When an O atom (bonded to 1 Ga and 2 Zn; 3.08 Å from the defect) at an O vacancy holding one H (charge +1; as H on metal; the missing O was bonded to 2 In and 2 Ga; nearest metals Ga at 1.9 Å, In at 2.2 Å, Ga at 2.6 Å, In at 2.8 Å and In at 3.5 Å) in a-InGaZnO₄ obtained at a quenching rate of 270 K ps⁻¹ is calculated with r2SCAN (remark: such values missed their lab check; a learned potential made the glass; the sign means little, as η is near 1), the ¹⁷O quadrupole coupling constant (C_Q) is -3.79 MHz and the quadrupolar asymmetry parameter ηQ is 0.94.